Computed values

| Crystal | Symmetry | System | Method | Remark | Result |
|---|---|---|---|---|---|
| H interstitial in an amorphous In-Zn mixed oxide (In:Zn = 1:5 by moles of metal) | - | mean over sites | DD-PBE0 | a learned potential made the glass; not checked against measurements | lowest single-hop barrier for proton transfer to another O, charge +1 0.66 eV |
| one aluminum atom on free-standing monolayer 1H-WS₂ with a vacancy of one tungsten and all its six sulfur neighbours | - | - | RPBE on r2SCAN+rVV10 geometries | the same calculation in r2SCAN+rVV10 missed its lab check; the empty opening is metastable | binding energy at the most stable site, relative to the free atom (positive = bound) 6.59 eV; lowest-energy-site energy with respect to an adatom on the pristine monolayer -6.09 eV |
| N-substituted 3C-SiC (F-43m) at a doping level of 3.0×10²¹ atoms/cm³ (6.25% of Si lattice positions) | - | periodic array of neutral dopants, at the undoped r2SCAN lattice, site symmetry 3m, no spin-orbit coupling | HSE06 on r2SCAN geometries | not checked against measurements | total magnetic moment per dopant 1 Bohr magnetons; magnetisation projected onto the N atom 0.20 Bohr magnetons; contribution of N's neighbours to the magnetic moment 0.30 Bohr magnetons |
| C₂H₄NO₂⁻ in water | - | singlet; ligand, in any protonation state: glycinate | B3LYP-D4/C-PCM with 12 explicit outer waters | - | average number of solute–outer water hydrogen bonds with the solute as donor 0.0; mean number of hydrogen bonds donated to the solute by outer-shell water molecules 5.7 |
| dissociation of adsorbed CH₂OH into adsorbed CHOH and H on O-precovered Ru(0001) (3.9 O atoms per nm²) | - | 1.02 nm² cell | optB88-vdW//rev-vdW-DF2 | the same calculation in rev-vdW-DF2 missed its lab check on clean surfaces' barriers | forward barrier E_a,fwd, referenced to the adsorbed reactant 0.53 eV; reverse barrier height, E_b,rev, from products at infinite separation on the surface 0.63 eV; change in apparent activation energy relative to the clean surface, both measured from the gas phase 0.35 eV |
| lithium niobate | R3c | LiNbO3-type structure, in compression along [2-1-10], other stresses relaxed | DFT-r2SCAN | - | minimum phonon frequency over q-points commensurate with a small supercell at a compressive strain of 14% (excluding acoustic modes at Γ, imaginary given as negative) 2.47 THz |
| amorphous SiO₂ with 4.1 Si-CH₃ groups/nm² | - | O atom (in O4Ru; bonded to Ru, and to Si of the surface) of reacted RuO4 (turned into CH3O4Ru (with CH3 from the slab, on Si)), coverage 0.69 per nm² | r2SCAN on r2SCAN+rVV10 geometries | one small patch, and a learned potential made the glass; other products may be lower | net Bader charge of the oxygen atom in the ground state -1.25 e; Bader atomic charge q(O) in the core-hole final state, hole charge counted -0.76 e; adsorbate's uptake of Bader electrons in response to core ionisation (overstates the charge transfer) 0.23 |
| 4H-silicon carbide | - | Be on the C site, on the quasi-cubic site of C, net spin 2 μB at charge 0 and 1 μB at charge -1 | DFT-HSE06 | the same atoms are lower as another defect; the spin is unsure; such energies were too low in their lab check | vertical emission energy for radiative electron capture at charge state 0 1.05 eV; vertical excitation energy from the defect level to the CBM, initial charge state -1 1.92 eV; E_em for hole capture at q = -1 (vertical, if radiative) 1.23 eV; vertical valence-band-to-defect transition energy, initial charge 0 2.09 eV |
| monatomic hydrogen adsorbed on the (111) facet of Ir after adsorption of ethyl-Cp groups to an areal density of 2.5 nm⁻² | - | 1.61 nm² cell | rev-vdW-DF2 | this method missed its lab check on clean surfaces; the clean surface's cell may differ in width | change in E_ads with respect to the pristine surface (positive = less strongly bound) 0.07 eV |
| gas-phase dissociation NiCl2(thf)⁻ → NiCl(thf) + Cl⁻ | - | thf: tetrahydrofuran | ωB97M-V//ωB97X-D3(BJ) | not checked against measurements | dissociation energy at 0 K 1.86 eV |
| Si at the bcc Mo Σ19(116)[1-10] STGB | - | substituting for Mo, 1.63 solute atoms per nm² | r2SCAN + Landauer transport | this method missed its lab check on pure metals' clean boundaries; may not be converged | segregation-induced change in GB specific resistance 0.043 fΩ m²; RA product 0.894 fΩ m²; mean electron reflection probability 52.4 %; G/A (Landauer) 0.5866 ×10¹⁵ S/m² |
| bixbyite yttrium oxide | - | Se on the O site | r2SCAN with HSE06 band edges | a further charge may be stable | lower end of the stable charge-state range 0.00 e |
| gaseous AlHI2 | - | name: hydridodiiodoaluminium | r2SCAN-D4//ωB97X-D3(BJ) | not checked against measurements | E(neutral) − E(anion) with both at the neutral equilibrium geometry 0.54 eV; AEA 1.49 eV; vertical detachment energy of the anion 2.35 eV |
| gas-phase fragmentation [SnCl₂(OH)]⁺ → [SnCl₂]⁺ + OH | - | - | ωB97M-V//ωB97X-D3(BJ) | not checked against measurements | dissociation energy at 0 K 3.29 eV |
| glassy InGaZnO₄ | - | O atom (bonded to 2 In and 2 Ga; 3.54 Å from the defect) at interstitial H (charge -1; as a hydroxyl; nearest metals Ga at 2.5 Å, Ga at 2.7 Å, In at 2.7 Å, Zn at 2.7 Å and Ga at 2.8 Å) | DFT-r2SCAN | such values missed their lab check; a learned potential made the glass; it may ionize in a larger cell; metals trap two of the electrons, and in HSE06 such forms are almost never as stable as charge +1; includes a lasting rearrangement of the glass | ¹⁷O quadrupolar coupling constant C_Q 2.78 MHz; quadrupole asymmetry parameter η 0.53 |
| reaction 2 RuCl4(g) + 14 SiH3Cl(g) → Ru2Si3(s) + 11 SiCl2(g) + 21 H2(g) | - | - | CCSD(T) with measured sublimation enthalpies and rev-vdW-DF2's formation energy of the solid | - | ΔH_rxn(298 K) 0.45 eV |
| copper | Fm-3m | substitutional Mo-F pair (both on Cu sites), 108-site supercell | PBEsol on rescaled r2SCAN geometries | the same calculation in r2SCAN missed its lab check on indium's pairs in Cu and Ag | binding energy (most stable structure identified, positive for attraction and negative for repulsion) 0.230 eV |
| CH₃CCH₂(ads) → CH₂CCH₂(ads) + H(ads) on NiSi(111) with mixed Ni/Si termination | - | - | rev-vdW-DF2 | - | stretched C-H bond length in the TS geometry (bond breaking) 1.47 angstrom; absolute value of the transition-state imaginary frequency, frozen slab 845 1/cm; net Bader charge of the adsorbate at the transition state -1.41 e; zero-point energy correction to the forward activation energy -0.17 eV |
| amorphous oxide with a metal composition of In:Ga:Zn = 2:2:1 | - | In atom (neighbours O at 2.12, 2.14, 2.22, 2.23, 2.24 and 2.29 Å; nearest metal Ga at 3.03 Å; 3.29 Å from the defect) at interstitial H (charge +1; as a hydroxyl; nearest metals Ga at 2.4 Å, In at 2.5 Å, Ga at 2.7 Å, Ga at 2.8 Å and In at 3.2 Å) | DFT-r2SCAN | not checked against measurements; a learned potential made the glass; without the cell's charged background, about 0.2 eV higher per unit of positive charge; with the core hole its sign may differ | initial-state chemical shift of the In 1s binding energy from its mean in the defect-free film -0.23 eV; initial-state chemical shift of the In 1s XPS binding energy from the same atom's defect-free value 0.17 eV |
| amorphous In-Ga-O with In:Ga = 1:1 | - | O atom (bonded to 2 In and 1 Ga; 2.56 Å from the defect) at interstitial H (charge -1; as a hydroxyl; nearest metals Ga at 2.5 Å, In at 2.6 Å, In at 2.8 Å, In at 2.9 Å and In at 3.0 Å) | LAK on r2SCAN geometries | such values missed their lab check; a learned potential made the glass; metals trap two of the electrons, and in HSE06 such forms are almost never as stable as charge +1; includes a lasting rearrangement of the glass | ¹⁷O quadrupolar coupling constant C_Q 5.74 MHz |
| anatase TiO₂ co-doped with 1 Y and 1 Sb on Ti sites per 8 formula units | - | lowest arrangement found, stress-free, space group P1, the ideal anatase cell's axes a ≤ b | r2SCAN+rVV10 | this method missed its lab check; functionals disagree on whether it's polar; the cell is polar, so this may be a frozen ferroelectric's response | polar soft-mode frequency ω_SM along a 263 1/cm; soft-mode frequency (E ∥ b) 99 1/cm; soft-mode frequency ω_s in the c direction 279 1/cm; soft-mode fraction of the ionic dielectric constant along a 0.18; relative contribution of the soft mode to the lattice dielectric constant along b 0.17; c-axis soft-mode contribution normalized to the c-axis ionic dielectric constant 0.14 |
| the aqueous equilibrium [Bi(H2O)8]³⁺ + C2O4²⁻ ⇌ [Bi(C2O4)(H2O)6]⁺ + 2 H2O | - | ligand, in any protonation state: oxalate | ωB97M-V/SMD//B3LYP-D4 with 12 explicit outer waters plus a DLPNO-CCSD(T) correction found without them | the same calculation in ωB97M-V/SMD missed its lab check; the method's mean absolute error on like measurements is 2.3 log units | log10 of the complex formation constant at 25 °C 17.0 |
| missing O atom near the interface of noncrystalline Al₂O₃ with the β-Ga₂O₃(-201) surface | - | 5.0 Å into the amorphous Al2O3 from interface 1, total charge +1, reaction: H in the O vacancy → the vacancy + H on a nearby anion | DFT-r2SCAN | one path at one site in one model; the reactants have a lower arrangement; only H's modes are counted; not checked against measurements | zero-point energy correction to the forward activation energy, with hydrogen -0.063 eV; ΔE_ZPE‡ (forward, D) -0.045 eV; ZPVE correction to the reverse reaction barrier with H -0.151 eV; zero-point contribution to the barrier of the back reaction with deuterium -0.107 eV; ZPE correction to the reaction energy (H) 0.088 eV; reaction-energy shift from zero-point motion for ²H 0.062 eV |
| CO adsorbed on hydroxylated monoclinic HfO2(001), with 7.6 bridging OH per nm² | - | coverage 0.95 per nm², intact | r2SCAN+rVV10 | - | net QTAIM charge of the adsorbate -0.01 e; vacuum level shift ΔE_vac due to adsorption -0.27 eV |